First-principles data

Fe4CoSi [P4/mmm] | r²SCAN | mean atomic volume: 11.4 Å3/atom
Cd$_{2}$OS [Cm] | HISS | calculated band gap: 1.70 eV
Ni3AgCu2Sn2 [P-4m2] | r²SCAN | a: 3.913 Å | lattice constant c: 7.292 Å
GeS$_{2}$ [I$\bar{4}$2d], gold incorporated on the germanium sublattice, substitution level 1/10 | HSE | calculated largest E$_{g}$ near the Fermi energy: 1.353 eV | calculated gap between the highest occupied and lowest unoccupied levels: 0.350 eV | net spin magnetisation per cell: 1 μB | highest spin moment of any atom: 0.123 μB; vs measured: undoped GeS2 (amorphous): optical gap 3.07 eV (298 K, Tauc gap)
KBrF$_{6}$ [R$\bar{3}$m] | HSE | calculated minimum direct energy gap: 5.283 eV
PtNi3Si5 [P3m1], Pd substituting for Ni (next to 1 Pt and 7 Si), 1 in 12 | r²SCAN | substitutional energy: 0.46 eV
Cd3HgZn4S8 [Pm], Al substituting for Cd (site 3 of 3), 1 in 6 | r²SCAN | substitutional energy: -0.32 eV
MoMnIrSi [F-43m], (110) surface, 8.4 Å film | r²SCAN (remark: doubtful) | density of states within about 0.2 eV of the Fermi energy: 0.531 states/eV per atom | near-E$_{F}$ spin polarization: 22.23 % | highest spin moment of any atom: 3.691 μB
alpha-Ti$_{3}$C$_{2}$Si, zinc incorporated on the titanium sublattice (6-fold site), substitution level 1/24 | GGA-PBEsol | density of states within about 0.4 eV of the Fermi energy: 0.288 states/eV per atom
Ni$_{4}$Rh [I4/m] | r²SCAN | near-E$_{F}$ spin polarization: -68.22 % | highest spin moment of any atom: 0.813 μB
AlGa$_{7}$N$_{5}$P$_{3}$ [Pm], neutral nitrogen vacancy (site 2 of 5), 32-atom cell, μ$_{i}$ = μ$_{i}$(pure element) | r2SCAN+D3(BJ) (remark: doubtful: it includes the strain energy of another functional's geometry) | defect formation enthalpy ΔH$_{f}$: 2.06 eV
Al$_{6}$GaAg$_{2}$ [C2/m], neutral neon in an interstitial position, 27-atom cell, μ$_{i}$ = μ$_{i}$(pure element) | HSE (remark: doubtful: it includes the strain energy of another functional's geometry) | defect formation enthalpy ΔH$_{f}$: 3.83 eV
GeBi$_{2}$Te$_{4}$ [R$\bar{3}$m], mercury incorporated on the bismuth sublattice, doped with 7.14% mercury | r2SCAN+rVV10 | a: 4.330 Å | lattice constant c: 41.88 Å | average distance from the impurity site to the 6 nearest atoms: 3.420 Å | lattice volume change on a per-atom basis: -0.342 %
ZnCuAuRh [F$\bar{4}$3m] | rMS-RPBEl | density of states within about 0.2 eV of the Fermi energy: 0.216 states/eV per atom | Fermi-surface average of v$_{F}$: 8.086 10⁵ m/s
InPt$_{3}$ [C2/m], neutral nitrogen in an interstitial position, in the platinum-rich limit, using a cell of 32 atoms | AM05 (remark: doubtful: it includes the strain energy of another functional's geometry) | defect formation enthalpy ΔH$_{f}$: 2.39 eV
Ba2Te2SeS3 [Amm2] | r²SCAN | calculated band gap: 0.00 eV